Simulation summary

Task: estimate the r2SCAN on HSE06 geometries result for a titanium–silicon defect pair ($\mathrm{Ti_{Al}}$–$\mathrm{Si_{Al}}$) in AlN (charge 0, spin 1, about C1 symmetry, nucleus: Al with 4 N at 1.83 to 1.90 Å, 3.16 Å from the atom with the most spin) (remark: the isotropic part lacks core polarization).
Answer: ²⁷Al isotropic hyperfine coupling constant 13.6 MHz and b(²⁷Al) = (A$_∥$ − A$_{iso}$)/2 0.85 MHz